First-principles data

When the surface reaction CH3C(C)CH_ads → CH2C(C)CH_ads + H_ads on single-crystal Ru(10-15) is calculated with rev-vdW-DF2 (remark: not checked against measurements), the ΔE_rxn (species adsorbed separately) is 0.26 eV.
When the reaction Ru(tmm)(CO)3 → C7H5O3Ru* + H* (by C-H scission; Ru(tmm)(CO)3 = tricarbonyl(trimethylenemethane)ruthenium) at a full inhibitor layer of butanethiol (bound by BuSH → C4H9S* + ½ H2; 5.9 per nm²), less one molecule per cell, on bare Mo(110) surface (surface cell area 1.54 nm²) is calculated with r²SCAN+rVV10 (remark: not checked against measurements), the final-state energy with products adsorbed, relative to reactants at infinite separation is -0.31 eV.